First-principles data

* MnP-type CrP(100) [Pnma, No. 62], 7.9 Å thick: SevenNet-0 (machine-learned potential) surface energy per unit area 1.92 J m-2
* Fe2Co [Cmme]: DFT-PBE unit cell dimension a 2.842 angstrom, lattice parameter b 4.028 angstrom, c 12.10 angstrom, D_calc 8.185 g/cm³, ⟨dNN⟩ 2.453 angstrom, smallest interatomic separation 2.447 angstrom
* zirconium titanium selenide ZrTiSe4, Al_{Ti} in a sheet, 16.7% Al-doped, at an in-plane biaxial strain of +0.5%: DFT-PBEsol work function φ 5.67 eV
* scheelite-type AgReO4(001), 11.3 Å thick: SevenNet-l3i5 (machine-learned potential) surface energy per unit area 0.14 J m-2
* InGaPSb [R3m], neutral Ga vacancy, 28-atom cell: DFT-PBEsol N(E) within ~0.4 eV of EF 0.174 states/eV per atom
* indium gallium aluminum nitride In3GaAl2N6 [P1, No. 1], neutral v_{In} (site 3 of 3), simulation box of 24 atoms: DFT-r2SCAN average outward relaxation of the first-neighbor shell around the defect 0.122 angstrom, largest host-atom relaxation distance 0.189 angstrom
* Zn2STe [R3m], (11-20) surface, 6.1 Å film: revTPSS E_vac − E_VBM 5.53 eV
* magnesium tin arsenide MgSnAs2 [R3m, No. 160], C_{As} (next to 3 Mg and 1 Sn), 1 of 14 replaced: DFT-PBEsol (remark: doubtful) N(E) within ~0.4 eV of EF 0.189 states/eV per atom